Computed values

DFT-r2SCAN predicts that Ti substituting for Y in YRuCu in C2/m (1 in 12) has a substitution energy of 0.82 eV.
N12-SX gives the (001) surface of IrSnSe in P21/c (8.9 Å film) a calculated band gap of 0.00 eV.